Simulation summary

Compound; Space group; Theory; Result
Fe6WO12 (iron tungsten oxide); R-3; HSE06; "computed direct band gap 3.28 eV; density 6.07 g/cc; energy above the convex hull of competing phases 71 meV/atom"
Cu2RuO4 (copper ruthenium oxide); P-1; r²SCAN; E_f -0.90 eV atom⁻¹
Ba4Ni5Ti4O20 (barium nickel titanium oxide); P3m1; r²SCAN+U; E_f -2.41 eV atom⁻¹
NaTi3N4 (sodium titanium nitride); R-3m; r²SCAN, at 300 K with vibrations; V(300 K) from r2SCAN with phonon contributions 10.47 Å³/atom